Computed values

formula	case	theory	remark	result
Ni(dmap) adsorbed on Al-terminated Ni2Al3(10-11)	dmap: 1-dimethylamino-2-propoxide	optB88-vdW//rev-vdW-DF2	the same calculation in rev-vdW-DF2 missed its lab check	formation energy (against Ni(s), CH4(g), H2O(g), NH3(g) and H2(g)) 1.37 eV
vacant O site near the boundary between non-crystalline HfO$_{2}$ and non-crystalline Al$_{2}$O$_{3}$	5.0 Å into the amorphous Al2O3 from interface 1, at a site bonded to 3 Al, Fermi level at the VBM of amorphous HfO2, against O2 molecules	r²SCAN	one site in one model; includes a wider rearrangement of the stack; not converged with the cell's size; an unsure charge correction; not checked against measurements	formation energy (charge +1) 4.56 eV